Calculated properties

P42/nmc-phase ZrO2 whose cation sites are 9.38% Ni and whose O sites are 4.69% vacant, the vacancies compensating the dopant, stress-free, one quasi-random Zr29Ni3O61 cell
functional: r²SCAN+rVV10
mean Bader charge of Ni: 1.30 e
mean Bader charge of Zr: 2.69 e
mean Bader charge of O: -1.34 e

Pca2₁ HfO2 with 3.12% Ni on cation sites, compensated by vacancies on 1.56% of O sites, stress-free, one quasi-random Hf31NiO63 cell
functional: r²SCAN+rVV10
mean Bader charge of Ni: 1.28 e
mean Bader charge of Hf: 2.73 e
mean Bader charge of O: -1.36 e

antipolar orthorhombic (Pbca) ZrO2 doped with 6.25 cat.% Ni, charge-compensated by oxygen vacancies on 3.12% of the O sites, stress-free, one quasi-random Zr30Ni2O62 cell
functional: r²SCAN+rVV10
mean Bader charge of Ni: 1.29 e
mean Bader charge of Zr: 2.68 e
mean Bader charge of O: -1.34 e